compound & space group & case & theory & remark & result \\
\hline
bare Si(100), with buckled dimers (p(2×2)) & - & surface Si atom (bonded to 3 Si, and to O of the adsorbate; 0.5 Å below the adsorbate-free surface's top heavy atom; one of 2 alike) beside intact adsorbed Ti(OMe)4, coverage 0.85 per nm² & PBEsol ΔSCF on r²SCAN+rVV10 geometries & its lab check passed, but had no case like this & binding energy E$_{b}$ of the silicon 2p3/2 level with respect to the vacuum level of the surface without adsorbates (calibrated to one measured line) 105.08 eV; Si 2p3/2 binding energy shift relative to the substrate peak 0.74 eV \\
a-Al$_{2}$O$_{3}$ (OH coverage 7.2 nm⁻²) after Ru(dmbd)(CO)$_{3}$(g) → Ru(dmbd)(CO)$_{2}$(ads) + CO(g) & - & reaction Ru(dmbd)(CO)2* + H2 → Ru(dmbd)(CO)2(H2) (which leaves the surface), at a gas pressure of 10 Pa, in a 1.11 nm² simulation cell & transition-state theory on ωB97M-V//r²SCAN+rVV10 & not checked against measurements; one patch of a glass that a learned potential made; the slab has a lower form & Arrhenius activation energy for reaction from the adsorbed state (250 °C) 0.73 eV; log10 of the rate constant from the adsorbed state in s⁻¹ at 250 °C 4.9; log10 of the reverse rate constant in s⁻¹ at 250 °C 8.0; Arrhenius-form activation energy for release of the gaseous product from the surface at 250 °C 0.69 eV; log10 of the desorption rate constant of the gaseous product in s⁻¹ at 250 °C 11.4; base-10 logarithm of the reactive sticking coefficient, 250 °C -7.4 \\
amorphous indium gallium oxide (In:Ga = 1:5 in atomic ratio) with interstitial oxygen & - & site whose q = 0 relaxed structure is a peroxide, cation distances 1.95 Å (Ga) and 1.98 Å (Ga) for one O, 1.92 Å (Ga) and 2.58 Å (In) for the other & r2SCAN meta-GGA & a learned potential made the glass; not checked against measurements, and a related check on crystals missed; one site in one model & (0/2-) thermodynamic transition level above the valence band edge 0.67 eV \\
layer of I adatoms on the Ni-terminated (100) face of delta-phase Ni$_{2}$Si (axes b < a < c) & - & 1.05 nm² of surface per periodic cell & r²SCAN+rVV10//rev-vdW-DF2 & not checked against measurements & adlayer formation energy per adsorbate at 1.0/nm², with gas-phase I2 as the reference state -2.19 eV; adlayer formation energy per adsorbate at 1.9/nm², with gas-phase I2 as the reference state -2.18 eV; adlayer formation energy per adsorbate at 2.9/nm², with gas-phase I2 as the reference state -2.01 eV; adlayer formation energy per adsorbate at 3.8/nm², with gas-phase I2 as the reference state -1.90 eV; adlayer formation energy per adsorbate at 4.8/nm², with gas-phase I2 as the reference state -1.83 eV; adlayer formation energy per adsorbate at 5.7/nm², with gas-phase I2 as the reference state -1.72 eV \\
Ti (single atom) / free-standing pristine 1L GaSe & - & - & r²SCAN+rVV10 & this method missed its lab check; the highest hop lies on one face, not in the crossing & ΔE$_{TS}$ for atom permeation, referenced to the gas-phase atom -1.13 eV; energy change on moving one Ti atom from the bulk to the transition state for crossing the sheet 3.75 eV \\
an isolated pair of neutral La and Tl atoms & - & lowest electronic state found, relative to the separate atoms & scalar-relativistic LDA & not checked against measurements & pair interaction energy at an interatomic distance of 0.4 Å 9476.9 eV; pair interaction energy at an interatomic distance of 0.45 Å 6654.2 eV; pair interaction energy at an interatomic distance of 0.5 Å 4825.0 eV; pair interaction energy at an interatomic distance of 0.6 Å 2656.2 eV; pair interaction energy at an interatomic distance of 0.7 Å 1533.3 eV; pair interaction energy at an interatomic distance of 0.8 Å 930.8 eV \\
*CH$_{2}$CHCH → *CHCHCH + *H on CoSi$_{2}$(111) (Si-terminated) & - & - & harmonic transition-state theory on RPBE//rev-vdW-DF2 & - & log10(k$_{f}$/s⁻¹) at 200 °C 8.8; log10(k$_{f}$/s⁻¹) at 300 °C 9.6; log10(k$_{f}$/s⁻¹) at 400 °C 10.1; log10 of the site-normalized backward rate constant in s⁻¹ at unit coverages, 300 °C 8.9 \\
slab model of the orthorhombic Pca21 HfO$_{2}$ (101) surface (free-standing, 6 cation layers) & - & polarization along c, 1 F⁻ adsorbed on the positive surface and 1 O replaced by F on the negative surface per 36 Å² cell & r²SCAN+rVV10 & not checked against measurements & film-center polar displacement along the bulk polar direction divided by the bulk polar displacement 103 %; mid-film cation–anion polar displacement (in-plane magnitude) 0.193 Å; polar shift of the cation sublattice against the anion sublattice at the slab center, toward the positive face 0.224 Å \\
surface reaction CH$_{3}$CC_ads → CH$_{2}$CC_ads + H_ads on IrAl(110), Al/Ir termination & - & - & r²SCAN+rVV10//rev-vdW-DF2 & not checked against measurements & energy of reaction with all species adsorbed separately 0.01 eV \\
5-layer stack of WS2 in AbA BcB CbC BcB CaC stacking & - & stacking sequence read from the bottom up, capital letters denote anions & DFT-LDA & not checked against measurements & van der Waals gap between the facing atomic planes of layers 1 and 2 from the bottom 2.941 Å; van der Waals gap between the facing atomic planes of layers 2 and 3 from the bottom 2.948 Å; van der Waals gap between the facing atomic planes of layers 3 and 4 from the bottom 2.949 Å; van der Waals gap between the facing atomic planes of layers 4 and 5 from the bottom 2.943 Å \\
the aqueous cleavage of the Si-O bond of SiF2-O in the ring SiF2O(SiH2O)4 (a cluster model of SiO2) by F⁻ & - & 3 further explicit waters, etchant at 1 mol/L, associative path & ωB97M-V/SMD//B3LYP-D4 & this method missed its lab check & relative Gibbs energy of the post-reaction complex (25 °C, separated reactants as zero) -8.4 kJ mol⁻¹ \\
InGaZnO$_{4}$ (amorphous) & - & H atom (of a hydroxyl; nearest O at 0.970 and 2.75 Å; its O has In at 2.18 Å (which has 5 O), In at 2.23 Å (6 O), In at 2.52 Å (6 O)) at interstitial H (charge +1; as a hydroxyl; nearest metals In at 2.6 Å, In at 2.6 Å, In at 2.8 Å, Ga at 3.3 Å and In at 3.3 Å) & HSE06 on r²SCAN geometries & such values missed their lab check, which had only other elements; a learned potential made the glass & ²H quadrupolar coupling constant (C_Q) 0.293 MHz; asymmetry η$_{Q}$ of the quadrupole coupling tensor 0.06 \\
gas-phase reaction ReO3Et → ReO3 + Et & - & - & a collision-limit estimate on PBE0-D3(BJ) & not checked against measurements & log10 of the upper-bound first-order rate constant (s⁻¹) in the high-pressure limit at 200 °C -15.8; log10 of the upper-bound first-order rate constant (s⁻¹) in the high-pressure limit at 300 °C -9.7; log10 of the upper-bound first-order rate constant (s⁻¹) in the high-pressure limit at 400 °C -5.3 \\
(O$_{2}$)_i in a-GaZnO (Ga:Zn = 1:5) & - & mean over sites next to voids & DD-PBE0 & a learned potential made the glass; not checked against measurements, and a related check on crystals missed & effective correlation energy U_eff 0.26 eV \\
conversion of Al(CH$_{3}$CH(CH$_{2}$)CH$_{3}$)3* and ScBr$_{3}$* into Al(CH$_{3}$CH(CH$_{2}$)CH$_{3}$)3Br* and ScBr$_{2}$* on aluminum/scandium-terminated Al$_{3}$Sc(111) & - & - & harmonic transition-state theory on RPBE//rev-vdW-DF2 & no saddle was found on the path & log₁₀(k$_{1}$/s⁻¹), forward step, per site with θ = 1 for each adsorbed reactant, T = 200 °C 2.3; log₁₀(k$_{1}$/s⁻¹), forward step, per site with θ = 1 for each adsorbed reactant, T = 300 °C 4.3; log₁₀(k$_{1}$/s⁻¹), forward step, per site with θ = 1 for each adsorbed reactant, T = 400 °C 5.7; log10 of the site-normalized backward rate constant in s⁻¹ at unit coverages, 300 °C 13.1 \\
the second transition state in the aqueous cleavage of the Sc-O bond of Sc(OH)F(H2O)-OSc(OH)2(H2O) (a cluster model of Sc2O3) by H3PO4 & - & 3 further explicit waters, etchant at 1 mol/L, a path on which the metal first binds the new group; at this point: H transfer & ωB97M-V/SMD//B3LYP-D4 & - & Wiberg bond index (WBI) for the Sc-O bond to the departing group 0.21; IAO charge on the central Sc atom 1.39 e; IAO atomic charge on the departing O atom -0.78 e \\
SiClF* decomposition to SiCl* + F* on Mo$_{3}$Si(110) & - & - & non-spin-polarized r²SCAN+rVV10//rev-vdW-DF2 & the same calculation in rev-vdW-DF2 missed its lab check; these minima needn't be the lowest & E$_{a}$ (forward, from the last local minimum before the TS) 0.267 eV; intrinsic reverse barrier from the local minimum adjoining the transition state on the product side 0.468 eV \\
bulk InAs (F-43m) in which 1.56% of the indium sites are occupied by beryllium (impurity density 2.8×10²⁰ cm⁻³) & - & periodic impurity array (q = 0), undoped r2SCAN+rVV10 latt. params., w/o SOC & TASK on r²SCAN geometries & the same calculation in HSE06 missed its lab check & calculated doping-induced band gap change between the host-like band edges 0.016 eV \\
Mo (molybdenum) & Im-3m & free-standing (100) nanofilm (thickness 3.94 nm), 25-atomic-layer-thick film & PBEsol on rescaled r²SCAN geometries & - & density of states at the Fermi level 0.627 states/(eV atom) \\
Zn-site Hf with added H close to the a-Al$_{2}$O$_{3}$/a-InGaZn$_{4}$O$_{7}$ interface & - & a-InGaZn$_{4}$O$_{7}$ side of interface 1, d = 2.3 Å & r2SCAN meta-GGA & one site in one model; not checked against measurements & energy released on binding a free H atom, with the defect in charge state +2 both before and after -0.02 eV; E$_{bind}$ of H (isolated-atom reference, positive = stable against loss of the atom), E$_{F}$ at the amorphous InGaZn$_{4}$O$_{7}$ VBM 3.82 eV; detachment energy of hydrogen as a free atom when the Fermi level lies at midgap of amorphous InGaZn$_{4}$O$_{7}$ 3.16 eV; hydrogen binding energy (positive when bound, relative to the free atom) for E$_{F}$ at the bottom of the conduction band of amorphous InGaZn$_{4}$O$_{7}$ 2.50 eV \\
gaseous SiMe2(vinyl) & - & name: dimethyl(vinyl)silicon & CCSD(T)//ωB97X-D3(BJ) & not checked against measurements & IP_vert 7.09 eV; adiabatic IE 6.18 eV; EA_v 0.51 eV; adiabatic electron affinity EA_ad 1.06 eV; vertical detachment energy of the anion 1.55 eV \\
NaTl-type LiZn & - & Fuchs–Sondheimer p = 0, no grain-boundary scattering, averaged over orientations & RPBE + a Boltzmann size-effect model & not checked against measurements; its bulk resistivity comes from a calculation that missed its lab check & ρ$_{film}$ (5 nm, 295 K) 17.3 μΩ cm; ρ$_{film}$ (10 nm, 295 K) 13.1 μΩ cm; ρ$_{film}$ (20 nm, 295 K) 10.9 μΩ cm; ρ$_{film}$ (50 nm, 295 K) 9.62 μΩ cm \\
Pb-substituted m-phase HfO$_{2}$ (P21/c) with a Pb cation fraction of 6.25% and a compensating O-vacancy fraction of 3.12% & - & unstressed, disorder represented by a single Hf$_{30}$Pb$_{2}$O$_{62}$ quasirandom cell & GGA-PBEsol & not checked against measurements & total energy relative to the ferroelectric orthorhombic phase (Pca21) -24.5 meV per formula unit \\
gas-phase dissociation TiF4(thf)⁻ → TiF3(thf) + F⁻ & - & thf: tetrahydrofuran & ωB97M-V//ωB97X-D3(BJ) & not checked against measurements & 0 K dissociation energy 3.24 eV \\